First-principles data

crystal & space group & case & functional & result \\
\hline
InGaAs2 & I-42d & (101) facet, terminated by half a plane of As over In & r2SCAN+rVV10 & shift of the outer As atoms toward the vacuum, relative to the slab midplane -0.28 Å \\
Sr3Ag2Al7 & R-3m & (01-12) surface, ending in AgAl2 over Sr & r²SCAN & shift of the outer Ag atoms toward the vacuum, relative to the slab midplane -0.17 Å; shift of the outer Al atoms toward the vacuum, relative to the slab midplane -0.20 Å \\
Ca3PtSi3 & C2/m & (20-1) facet, terminated by Ca over Ca and CaSi & r²SCAN & shift of the outer Ca atoms toward the vacuum, relative to the slab midplane -0.06 Å \\
CaGaO(BO3) & Ccc2 & (110) facet, terminated by Ca over O and B & r²SCAN & shift of the outer Ca atoms toward the vacuum, relative to the slab midplane -0.36 Å \\
BaYCuSe3 & Cmcm & (010) facet, terminated by Ba over 2 Se & r2SCAN+rVV10 & shift of the outer Ba atoms toward the vacuum, relative to the slab midplane -0.56 Å \\
potassium hexafluoroarsenate (KAsF6) & R-3 & (11-20) facet, terminated by F over F and F & r²SCAN & shift of the outer F atoms toward the vacuum, relative to the slab midplane 0.03 Å \\
Ba2MgC6O6N6 & R-3 & (0001) facet, terminated by Ba over C3O3N3 & r²SCAN & shift of the outer Ba atoms toward the vacuum, relative to the slab midplane -0.42 Å \\
B20 iron germanide & - & (100) facet, terminated by Ge over Fe & r²SCAN & shift of the outer Ge atoms toward the vacuum, relative to the slab midplane 0.27 Å \\
rocksalt thulium nitride & - & (100) facet, terminated by TmN over TmN & r²SCAN & shift of the outer Tm atoms toward the vacuum, relative to the slab midplane -0.06 Å; shift of the outer N atoms toward the vacuum, relative to the slab midplane -0.10 Å \\
NaCl-type zinc selenide & - & (100) facet, terminated by ZnSe over ZnSe & r²SCAN & shift of the outer Zn atoms toward the vacuum, relative to the slab midplane -0.17 Å; shift of the outer Se atoms toward the vacuum, relative to the slab midplane 0.16 Å \\
CaYCuS3 & Cmcm & (011) facet, terminated by Cu over S & r²SCAN & shift of the outer Cu atoms toward the vacuum, relative to the slab midplane -0.22 Å \\
SrCo2(PO4)2 & P-1 & (001) surface, ending in Co over O & r2SCAN+U & shift of the outer Co atoms toward the vacuum, relative to the slab midplane -0.28 Å \\